Computed values

[r²SCAN on r²SCAN+rVV10 geometries] bare β-Si3N4(0001), surface Si atom (bonded to 3 N, and to C and Mg of the adsorbate; 0.2 Å below the adsorbate-free surface's top heavy atom) beside reacted MgCp2 (split into C5H5Mg (on N and Si) and C5H5 (on Si)), coverage 0.67 per nm² (remark: the surface is metastable, as it has a lower form; other products may be lower): Bader charge of Si (ground state) = 2.84 e, Bader charge of Si (with the core hole, counting its charge) = 2.37 e
[r²SCAN] 4H-SiC, titanium incorporated on the silicon sublattice neighboring fluorine incorporated on the carbon sublattice, 4H polytype, -1 charge state, at the C site with 4 Si neighbors at 1.89 Å and the Si site with 4 C neighbors at 1.89–1.90 Å: Bader charge of Si (one atom 3.0 Å from the defect's centre) = 2.74 e, Bader charge of C (mean over 2 atoms 3.0 Å from the defect's centre) = -2.75 e, Bader charge of C (one atom 3.2 Å from the defect's centre) = -2.73 e, Bader charge of Si (one atom 3.3 Å from the defect's centre) = 2.73 e, Bader charge of Si (mean over 2 atoms 3.4 Å from the defect's centre) = 2.74 e, Bader charge of C (mean over 3 atoms 3.6 Å from the defect's centre) = -2.77 e